O3PbSn(100) slab (C2/m, #12), 6.3 Å film by r2SCAN -> VBM depth below vacuum 6.98 eV
FePdPtV (I-4m2, #119), neutral Fe antisite on the Pd site, 32-atom cell, from the pure elements by r2SCAN (remark: doubtful) -> E_form 0.15 eV
Al2BIr6(111) slab (Fm-3m, #225), 9.1 Å film by rMS-RPBEl -> D(E) averaged from about 0.2 eV below to about 0.2 eV above EF 0.892 states/eV per atom
Zr2Se3Te (C2/m), neutral Te vacancy, 36-atom cell by r2SCAN+D3(BJ) -> mean radial displacement of the defect's first coordination shell (positive outward) 0.316 angstrom, largest displacement of a host atom 0.333 angstrom
ScTi3 (Pmmn, #59) by r2SCAN -> unit-cell edge length a 4.707 angstrom, b-axis lattice constant 6.059 angstrom, c-axis lattice parameter 5.285 angstrom, mass density 4.154 g/cm³, mean nearest-neighbour (NN) spacing 2.913 angstrom, minimum interatomic distance 2.887 angstrom
AlCa2CrF10 (P-1, #2) by HSE06 -> mass density 3.003 g/cm³, mean nearest-neighbour (NN) spacing 1.895 angstrom, unit-cell edge length a 5.463 angstrom, b-axis lattice constant 5.493 angstrom, c-axis lattice parameter 7.466 angstrom, mean interatomic distance between chromium and its 6 nearest neighbouring atoms 1.912 angstrom
Cd2HgS4Zn (P1, #1) by LDA -> calculated maximum gap around the Fermi energy 0.490 eV, calculated gap between the highest occupied and lowest unoccupied levels 0.490 eV
Ge2NiPd2V(001) slab (P-4m2, #115), 6.6 Å film by r2SCAN (remark: doubtful: it includes the strain energy of another functional's geometry) -> surface energy 0.85 J/m2